Calculated properties

| formula | space group | system | method | remark | result |
|---|---|---|---|---|---|
| ZrO2 | P42/nmc | Ag on Zr's site | DD-RSH-CAM | - | highest stable charge state 1 e; lowest stable defect charge state -3 e |
| amorphous Ga2O3 | - | Ga atom (bonded to 6 O; to 4 O without the defect; 3.55 Å from the defect) at an O vacancy holding one H (charge +1; as H on metal; the missing O was bonded to 3 Ga; nearest metals Ga at 1.7 Å, Ga at 1.8 Å, Ga at 2.4 Å, Ga at 3.0 Å and Ga at 3.1 Å) | LAK on r2SCAN geometries | such values missed their lab check; a learned potential made the glass; includes a lasting rearrangement of the glass | gallium-71 quadrupolar coupling C_Q -13.4 MHz |
| amorphous phase of In-Ga-Zn-O with 1:1:4 cation stoichiometry | - | O atom (neighbours Zn at 1.91 Å (which has 4 O), Zn at 1.93 Å (4 O), Zn at 2.02 Å (3 O), Zn at 2.14 Å (3 O); 2.83 Å from the defect) at an O vacancy (charge 0; the missing O was bonded to 4 Zn; nearest metals Zn at 1.7 Å, Zn at 1.9 Å, Zn at 1.9 Å, Zn at 3.0 Å and In at 3.4 Å), broadened by 1 eV, energy scale aligned to the experimental peak of ZnO | r2SCAN with a full core hole | not checked against measurements; a learned potential made the glass | σ_peak (O K-edge absorption, 1st of 2 peaks) 1.11 Mb; σ_abs at O K-edge peak 2 of 2 0.48 Mb |
| gas-phase reaction SiCl3OCH(CH2N(CH3)2)(CH3) → CH3N(CH2)CH3 + SiCl3OCHCH3 | - | - | r2SCAN+rVV10//PBE0-D3(BJ) | not checked against measurements | reaction enthalpy Δ_rH at T = 298 K 305.7 kJ/mol |